First-principles data

Crystal	System	Theory	Remark	Result
a-SiO2 with 4.1 OH/nm²	etch step (*O)3Si(OH) + HF(g) → (*O)2SiF(OH) + *OH (HF breaking the Si-O back bond), four-coordinate silicon site, initial bond distances to oxygen 1.60, 1.63, 1.64 and 1.64 Å, 1.45 nm² cell	HSE06-D3(BJ)//r²SCAN+rVV10	not checked against measurements; one patch of a glass that a learned potential made; one site of one small amorphous model; the surface is metastable, as it has a lower form	pre-reaction adsorption energy, negative for a bound state -0.56 eV; energy of reaction, separated reactants to product -1.10 eV; reaction energy from the separated reactants to the product, at the best site found -1.56 eV
clean silicon (001) surface with a 2×1 reconstruction	reaction SiH4(g) → SiH3* + H* (dissociative adsorption) at facing atoms of two dimer rows (bare Si and bare Si), 2.36 nm² supercell	rev-vdW-DF2//r²SCAN+rVV10	not checked against measurements	adsorption energy prior to reaction, negative for binding -0.39 eV